| compound | space group | theory | density of electronic states g(E) within roughly 0.2 eV on either side of the Fermi level [states/eV per atom] |
|---|---|---|---|
| Mg2 Nb2 Ti1 | I4/mmm, No. 139 | WC | 0.979 |